{"formula": "Sr2Ga6O11", "sg": "Pnnm, No. 58", "xc": "HSE06 hybrid DFT", "computed least direct gap [eV]": 4.56, "density [g/cm³]": 5.21, "energy above competing phases [meV/atom]": 15}
{"formula": "Rb4SnO3", "sg": "Pbca, No. 61", "xc": "HSE06 hybrid DFT", "computed least direct gap [eV]": 3.04, "computed band gap with spin-orbit coupling [eV]": 2.98}
{"formula": "Sr5V3O13", "sg": "P63/m, No. 176", "xc": "HSE06 hybrid DFT", "computed least direct gap [eV]": 3.48, "computed band gap with spin-orbit coupling [eV]": 3.46}
{"formula": "Ti8O13", "sg": "R-3, No. 148", "xc": "r2SCAN meta-GGA", "computed least direct gap [eV]": 0.30}